We ran ωB97M-V/SMD//B3LYP-D4 on the first intermediate in the aqueous cleavage of the Ge-Ge bond of Ge(GeH3)(OH)2-GeH3 (a cluster model of germanium) by F⁻ (no further explicit waters, etchant at 1 mol/L, associative path; at this point: adduct) and found that its Wiberg bond order between the central Ge and the leaving Ge is 0.91, its IAO charge on the central Ge atom is 0.99 e, its IAO charge q(Ge) of the leaving atom is 0.21 e and its Wiberg bond order (WBO) of the new germanium–fluorine bond is 0.30.
When a single Co impurity in organosilicate low-k glass (SiCOH) with one methyl group for each three Si (charge state +2, E_F at midgap, averaged over the lowest-energy site of each cell) is calculated with r²SCAN+rVV10 on r²SCAN geometries (remark: not checked against measurements; the glass is a bond-switching model), the incorporation energy with respect to bulk Co is 4.29 eV and the dissolution energy with respect to a free Co atom is -0.60 eV.
We ran r²SCAN on Si3N4 (P31c) (α-Si3N4-type, (0001)[-12-10] shear, other stresses relaxed) (remark: not checked against measurements; the indices depend on the axes' setting, which may be turned 180° about c from the usual one; the crystal gives way abruptly) and found that its engineering shear strain at peak shear stress is 30.6 %.
When a Si atom (bonded to 3 O at 1.62 to 1.65 Å and 1 Ga at 2.49 Å; 2.9 Å from the defect's centre; 1.7 Å into the amorphous SiO2 from the interface at the Ga face (0001) of GaN) at an O vacancy with added H (charge -1; 0.9 Å into the amorphous SiO2 from the interface at the Ga face (0001) of GaN) in a stack of SiO2/GaN stack with interfaces on the polar GaN faces is calculated with r²SCAN ΔSCF on HSE06 geometries (remark: atoms' shifts narrowly missed their lab check; one small model of the interface; atoms move off their sites; the frozen core made Si's shifts 12% too large in test molecules), the XPS binding-energy shift of Si 2p from the same atom's defect-free value is -1.34 eV.
We ran r²SCAN on PBEsol geometries on random substitution of cobalt by platinum in CoSi2 (Fm-3m) (12.1 defects per 100 lattice sites, i.e. 36% of the Co sublattice) and found that its rough proportion of the projected density of states (PDOS) at the Fermi energy due to cobalt is 51 %, its rough proportion of the projected density of states (PDOS) at the Fermi energy due to silicon is 32 % and its rough proportion of the projected density of states (PDOS) at the Fermi energy due to platinum is 17 %.
When the silicon adatom on the mixed silicon–tungsten-terminated (103) face of WSi2 in the C11b structure (bulk-terminated surface) is calculated with r²SCAN (remark: not checked against measurements; this ideal face wouldn't be stable in equilibrium), the Vineyard pre-exponential factor of the jump rate along [010] is 0.67 THz and the magnitude of the imaginary frequency at the saddle point, along [010] is 1.2 THz.
We ran harmonic transition-state theory on RPBE//rev-vdW-DF2 on CH3C(CH3)N* → CH3C(CH2)N* + H* on Al/Cu-terminated θ-CuAl2(101) and found that its log₁₀ of the forward rate constant k_f (s⁻¹) at 200 °C is 0.9, its log₁₀ of the forward rate constant k_f (s⁻¹) at 300 °C is 2.8, its log₁₀ of the forward rate constant k_f (s⁻¹) at 400 °C is 4.2 and its log₁₀(k_−1/s⁻¹), reverse step, per site with θ = 1 for each reacting adsorbate, T = 300 °C is 9.0.
When the vacancy–Mg complex (V_O–Mg_Ti) in rutile TiO2 (charge +1, spin 1/2, about C1 symmetry, nucleus: Ti with 6 O at 1.82 to 2.24 Å, 2.24 Å from the atom with the most spin) is calculated with r²SCAN on HSE06 geometries (remark: this charge is never the stable one; in a test radical the isotropic part was over 25% off the all-electron value), the isotropic hyperfine parameter a for ⁴⁷Ti is 2.77 MHz and the axial component of the ⁴⁷Ti hyperfine tensor, (A∥ − a_iso)/2 is -0.13 MHz.
We ran RPBE on Pd2Si (P-62m) (structure type Fe2P, tensile axis ∥ [0001], other σ_ij = 0) (remark: not checked against measurements; in r2SCAN an instability sets in before the peak) and found that its engineering tensile strain at peak stress is 40 %.
When the clean (110) surface of rutile-phase SnO2 following HBr adsorption to a coverage of 2.3 molecules/nm² (simulation cell with a 1.29 nm² cross-section parallel to the surface) is calculated with RPBE//r²SCAN+rVV10 (remark: sensitive to the slab's thickness), the E_vac(modified) − E_vac(unmodified), each relative to the potential deep in the slab is -0.02 eV.
We ran HSE06 ΔSCF on r²SCAN geometries on a Ga atom (neighbours O at 1.84, 1.88 and 1.95 Å; H at 1.54 Å; nearest metal Zn at 2.86 Å; 1.54 Å from the defect) at an O vacancy holding one H (charge -1; as H on metal; the missing O was bonded to 2 Ga and 1 Zn; nearest metals Ga at 1.7 Å, Zn at 1.9 Å, Ga at 2.5 Å, Zn at 3.2 Å and Ga at 3.3 Å) in amorphous In-Ga-Zn-O (In:Ga:Zn = 1:3:6) (remark: not checked against measurements; a learned potential made the glass; it may ionize in a larger cell; metals trap two of the electrons, and in HSE06 such forms are almost never as stable as charge +1; without the cell's charged background, about 0.2 eV higher per unit of positive charge) and found that its ΔE_B(Ga 2p) with respect to the pristine-film Ga average is -0.06 eV.
When the reaction TiF4(g) + 3 SiH4(g) → TiSi2(s) + SiF4(g) + 6 H2(g) is calculated with ωB97M-V with measured sublimation enthalpies and rev-vdW-DF2's formation energy of the solid (remark: this method missed its lab check), the enthalpy change of the reaction at 298 K is -2.50 eV.
We ran DLPNO-CCSD(T)/CBS//B3LYP-D4 plus ωB97M-V/SMD solvation on the reaction in water with HF and Si(OH)3(Ge(SiH3)3) as reactants and SiF(OH)3 and GeH(SiH3)3 as products (1 M undissociated species in pure water, implicit solvent only) (remark: checked against only a few measurements; the continuum hydrates HF too weakly) and found that its ΔG of reaction (25 °C) is -132.8 kJ mol⁻¹.
We ran r²SCAN ΔSCF on r²SCAN+rVV10 geometries on a C atom (bonded to H, 2 C and Mg; one of 2 alike) of intact adsorbed MgCp2 on clean (110) surface of molybdenum (coverage = 0.89/nm2) (remark: not checked against measurements; partly dissociated, with a bond stretched by over 18%) and found that its core-level C 1s binding-energy shift (relative to C bonded to H, 2 C and Mg in gaseous MgCp2, after adding the adsorbate-free surface's work function) is -0.74 eV and its initial-state part of the C 1s shift (relative to C bonded to H, 2 C and Mg in gaseous MgCp2, after adding the adsorbate-free surface's work function) is 1.79 eV.
We ran r²SCAN ΔSCF on HSE06 geometries on an Al atom (bonded to 4 O at 1.74 to 1.83 Å; 2.7 Å from the defect's centre; 2.7 Å into the amorphous Al2O3 from the interface) at an O vacancy with added 2 H (charge +4; 0.4 Å into the amorphous Al2O3 from the interface) in a stack of amorphous Al2O3 on amorphous InGa3Zn2O8 (remark: atoms' shifts narrowly missed their lab check; one small model of the interface; includes a wider rearrangement of the stack; an unsure alignment; the passivant doesn't stay bonded at the defect; the frozen core made Al's shifts 12% off in test molecules) and found that its XPS binding-energy shift of Al 2p from the same atom's defect-free value is 1.62 eV.
When In on the As site (In_As) in CuAu-type In0.5Ga0.5As (ordered model with indium and gallium on alternate (001) planes (actual alloy mostly disordered), defect charge +2) is calculated with r²SCAN (remark: the ground state's spin is unsure), the mean Bader charge per atom for 2 As atoms lying 4.1 Å from the defect center is -0.66 e, the As Bader charge (one atom, 4.3 Å from the defect center) is -0.67 e, the As Bader charge (one atom, 4.4 Å from the defect center) is -0.67 e, the mean Bader charge per atom for 2 As atoms lying 4.5 Å from the defect center is -0.66 e and the In Bader charge (one atom, 4.6 Å from the defect center) is 0.71 e.